First-principles data

Q: What does HSEsol give for monoclinic Ag$_{16}$In$_{15}$S$_{16}$SbSe$_{16}$ [C2, No. 5]?
A: The net moment is 0.00 μB per atom.

Task: estimate the r2SCAN result for hexagonal actinium platinum telluride (Ac$_4$Pt$_3$Te) [P6$_3$/mmc, No. 194].
Answer: shear modulus 29 GPa and Young's modulus 75 GPa